Simulation summary

formula & symmetry & system & method & remark & electron band mass [m_e] & experimental value \\
\hline
Pb$_{2}$Cd$_{2}$SnS$_{5}$ & I4mm & - & DFT (r2SCAN) & doubtful & 0.30 & - \\
MgAl$_{2}$O$_{4}$ & R3m & uniaxially strained by -3.6% along [11$\bar{2}$0] & hybrid DFT (HSE06) & - & 0.43 & - \\
Al6PAs2Sb3 & P1 & on the lattice of Ga6PAs2Sb3 & DFT (PBEsol) & doubtful: it relaxed to a cell whose proportions differ from the given one's by over 8% & 0.34 & - \\
orthorhombic inverse perovskite Sr$_{3}$SiO & - & under biaxial strain of -1.2% in the (001) plane & DFT (r2SCAN) & - & 0.17 & - \\
WMoS$_{3}$Se & - & atomically thin sheet, in-plane uniaxial ε = -2%, ⊥ shortest lattice translation & mTASK & - & 0.40 & - \\
AgNiRhCl$_{6}$ & P$\bar{3}$1m & - & r2SCAN+rVV10 & - & 3.80 & - \\
Cu$_{4}$CdSi$_{2}$S$_{7}$ & C2 & - & DFT (r2SCAN) & - & 0.23 & - \\
CsLaTi$_{2}$O$_{6}$ & P4/mmm & - & DFT (PBEsol) & doubtful & 0.61 & - \\
Mg$_{4}$SSe$_{3}$ & Pmm2 & - & hybrid DFT (HSE06) & - & 0.22 & - \\
Rb$_{2}$CdGeSe$_{4}$ & I$\bar{4}$ & - & DFT (r2SCAN) & - & 0.33 & - \\
rutile SnO$_{2}$ & - & - & DFT (LDA) & - & 0.18 & electron mass = 0.3 m_e (density-of-states) \\
MgAg2ZrSe4 & I-4 & +3.6% biaxial strain in the (001) plane & DFT (LDA) & - & 0.71 & - \\
Mg$_{2}$HgSe$_{2}$Te & Cmc2$_{1}$ & - & WC & - & 0.13 & - \\
GaAlSe$_{2}$ & P$\bar{6}$m2 & under biaxial strain of -3% in the (0001) plane & r2SCAN+rVV10 & doubtful & 0.61 & - \\
Ag$_{6}$TaNbS$_{8}$ & P$\bar{4}$m2 & - & DFT (r2SCAN) & - & 1.46 & - \\
K$_{5}$AuCl$_{4}$ & C2/m & - & r2SCAN-L & doubtful & 0.65 & - \\